* Pt1 S1 in P6222, hexagonal, (10-12) surface plane: r²SCAN specific surface energy 0.63 J/m²
* As2 Se1 Te2 in P21/c, monoclinic, temperature: 600, bands: hse06, carriers: electrons, doping: 19: perturbation theory (r2SCAN) electronic relative permittivity εel provided to AMSET 12.9
* Pt1 Si2 in Pnnm, orthorhombic: r²SCAN volume per atom 16.0 Å3/atom
* In1 La1 Te1 in P4/nmm, tetragonal: r2SCAN+rVV10 net magnetization 0.00 Bohr magnetons per atom
* NaCaPbInSe4 in Imma: r²SCAN net magnetization 0.00 Bohr magnetons per atom
* Hf1 Mo1 Se2 Te2 in P-3m1, trigonal, temperature: 300, bands: hse06: Boltzmann transport with scattering in proportion to the density of states (r2SCAN's bands fitted to HSE06's, with spin-orbit coupling) thermopower of the undoped material at 300 K with DOS-proportional scattering -88 uV/K
* U8TiMo2Ru in Pmmm, (011) surface: LDA specific surface energy 2.47 J/m²
* ordered In0.25Ga0.75N in Cm, monoclinic: phonons at Γ and the response to a field (r2SCAN) εs (AMSET input) 10.9, effective energy of the polar optical phonons 83 meV